We ran GGA-PBEsol on AlRhF6 (R-3) and found that its effective mass of electrons is 4.60 m₀.
We ran LDA on rhombohedral Pb₃CdSTe₃ (R3m, No. 160) (remark: doubtful: the gap is so narrow that the bands may be inverted) and found that its effective mass of electrons is 0.13 m₀.
When rhombohedral LuFClI (R3m, No. 160) is calculated with SG4, the effective mass of electrons is 0.68 m₀.
We ran r²SCAN on GaAl6P7 (R3m) and found that its effective mass of electrons is 0.33 m₀.
We ran r²SCAN on Ag2B2TeSe3 (C2) and found that its effective mass of electrons is 0.27 m₀.
When orthorhombic Sr₂ThS₄ (Cmmm, No. 65) is calculated with GGA-PBEsol, the effective mass of electrons is 0.66 m₀.
When tetragonal Fr₂MnI₂Cl₄ (I4/mmm, No. 139) is calculated with HSE06, the effective mass of electrons is 0.68 m₀.
When monoclinic In₄BP₃Sb₂ (Cm, No. 8) is calculated with HSE06, the effective mass of electrons is 0.26 m₀.
We ran r²SCAN on rhombohedral NaNCO (R3m, No. 160) (under 2.5 GPa) and found that its effective mass of electrons is 0.61 m₀.
When rhombohedral Al₄TeSeS₂ (R3m, No. 160) is calculated with rVV10, the effective mass of electrons is 0.47 m₀.
We ran LDA on monoclinic LuInTa₂O₈ (Cm, No. 8) (remark: doubtful) and found that its effective mass of electrons is 0.81 m₀.
We ran r2SCAN+rVV10 on Mg3Hg4S5Se2 (R3m) and found that its effective mass of electrons is 0.10 m₀.
When monoclinic Cs₂TlInO₄ (P2/m, No. 10) is calculated with GGA-PBEsol, the effective mass of electrons is 0.29 m₀.
We ran GGA-PBEsol on rhombohedral Rb₂SnTeO₆ (R3, No. 146) and found that its effective mass of electrons is 0.45 m₀.
When tetragonal LaSi₂NbO₈ (I-4, No. 82) is calculated with r²SCAN (remark: doubtful), the effective mass of electrons is 4.43 m₀.
When rhombohedral RbIrSe₂ (R-3m, No. 166) is calculated with GGA-PBEsol, the effective mass of electrons is 0.28 m₀.
When CsRbSn2F6 (Amm2) is calculated with TASK (remark: doubtful), the effective mass of electrons is 0.75 m₀.
When monoclinic BaSrAuO₂I (C2/m, No. 12) is calculated with GGA-PBEsol (remark: doubtful), the effective mass of electrons is 0.62 m₀.
We ran mTASK on orthorhombic In₂AlAs₃ (C222₁, No. 20) and found that its effective mass of electrons is 0.09 m₀.
We ran vdW-DF on tetragonal Na₂Mg₂SbBi (P4mm, No. 99) and found that its effective mass of electrons is 0.07 m₀.
We ran r²SCAN on Sc5Ga3N8 (R-3m) and found that its effective mass of electrons is 0.47 m₀.
When cubic Au₃VTe₄ (P-43m, No. 215) is calculated with LAK (remark: doubtful), the effective mass of electrons is 3.00 m₀.
We ran GGA-PBEsol on Y3Lu3WO12 (R3) (remark: doubtful) and found that its effective mass of electrons is 4.55 m₀.
We ran HISS on Ba3NAs (P63/mmc) and found that its effective mass of electrons is 0.35 m₀.